Calculated properties

| Compound | Space group | System | Method | Result |
|---|---|---|---|---|
| Tb2Co(SO4)2(TeO3)2 | #2 | at 300 kelvin | r2SCAN+U | median heat-carrier MFP 21 nm; median relaxation time τ of the heat carriers 8.6 ps |
| MgCoP4O12 | #15 | at 600 kelvin | r2SCAN+U | median heat-carrier MFP 5.6 nm; median heat-carrier speed 3.1 km s⁻¹; median relaxation time τ of the heat carriers 1.9 ps |
| Ce2(CN2)N2 | #164 | at 300 kelvin | r2SCAN | median heat-carrier MFP 34 nm; median relaxation time τ of the heat carriers 11 ps |
| BaHf4(PO4)6 | #148 | at 300 kelvin | r2SCAN | median heat-carrier MFP 5.8 nm; median relaxation time τ of the heat carriers 2.4 ps |
| calcite (CaCO3) | - | at 300 kelvin | r2SCAN | median heat-carrier MFP 5.3 nm; median heat-carrier speed 3.2 km s⁻¹; median relaxation time τ of the heat carriers 1.8 ps |
| MgUB2O7 | Pbcm | at 300 K | r2SCAN | median heat-carrier MFP 21 nm; median heat-carrier speed 2.5 km s⁻¹; median relaxation time τ of the heat carriers 7.9 ps |
| MgS2O7 | #2 | at 300 kelvin | r2SCAN | median heat-carrier MFP 13 nm; median relaxation time τ of the heat carriers 5.1 ps |
| AgS2O7 | P-1 | at 300 K | r2SCAN | median heat-carrier MFP 7.3 nm; median heat-carrier speed 2.0 km s⁻¹; median relaxation time τ of the heat carriers 3.3 ps |
| double perovskite Sr2AlTaO6 | - | at 600 kelvin | r2SCAN | median heat-carrier MFP 2.1 nm; median heat-carrier speed 3.6 km s⁻¹; median relaxation time τ of the heat carriers 0.54 ps |
| PrCu3Fe4O12 | Im-3 | at 600 K | r2SCAN+U | median heat-carrier MFP 37 nm; median heat-carrier speed 3.8 km s⁻¹; median relaxation time τ of the heat carriers 10 ps |
| Sc2(SeO3)2(SeO4) | #14 | at 300 kelvin | r2SCAN | median heat-carrier MFP 5.5 nm; median relaxation time τ of the heat carriers 2.3 ps |
| Cs2PtTeO6 | #164 | at 300 kelvin | r2SCAN | median heat-carrier MFP 36 nm; median heat-carrier speed 7.3 km s⁻¹; median relaxation time τ of the heat carriers 5.4 ps |
| U2(C2O4)F6·2H2O | #15 | at 300 kelvin | r2SCAN+U | median heat-carrier MFP 28 nm; median relaxation time τ of the heat carriers 10 ps |
| Cd2Ru(CN)6 | P-31m | at 300 K | r2SCAN | median heat-carrier MFP 30 nm; median heat-carrier speed 2.1 km s⁻¹; median relaxation time τ of the heat carriers 13 ps |
| Ni2W(CN)8 | #140 | at 300 kelvin | r2SCAN | median heat-carrier MFP 39 nm; median relaxation time τ of the heat carriers 14 ps |
| Co(SO4)2 | #12 | at 300 kelvin | r2SCAN+U+rVV10 | median heat-carrier MFP 15 nm; median relaxation time τ of the heat carriers 3.4 ps |